Calculations on the SnNi2Sc2 (1 0 0) surface (P4/mbm) (slab thickness = 7.1 Å) with DFT (PBE) yield a surface energy of 1.42 J/m².
Calculations on the KSbO2 (0 0 1) surface (C2/c) (slab thickness = 11.5 Å) with PBE+D3(BJ) (remark: doubtful: it includes the strain energy of another functional's geometry) yield a surface energy of 0.49 J/m².
Calculations on the ZB InP (1 1 0) surface (slab thickness = 12.6 Å) with DFT (PBE) yield a surface energy of 0.58 J/m². Experiment gives it a surface energy of 0.86 J/m² ((110) face, fracture surface energy).
Calculations on the NbTa2CN2 (0 1 0) surface (Amm2) (slab thickness = 9.1 Å) with DFT (LDA) yield a surface energy of 3.81 J/m².
Calculations on the MoZrN2 (11-20) surface (P-6m2) (slab thickness = 7.5 Å) with DFT (PBEsol) yield a surface energy of 1.86 J/m².
Calculations on the GeSb2Se4 (11-20) surface (R-3m) (slab thickness = 5.8 Å) with DFT (r2SCAN) (remark: doubtful: it includes the strain energy of another functional's geometry) yield a surface energy of 0.00 J/m².
Calculations on the Mo2Fe (11-20) surface (P-3m1) (slab thickness = 8.7 Å) with EAM (force field) yield a surface energy of 2.00 J/m².
With DFT (PBEsol), we obtain for the (11-20) surface of CoAgSi4 (R-3m) (3.8 Å film) a surface energy of 1.30 J/m².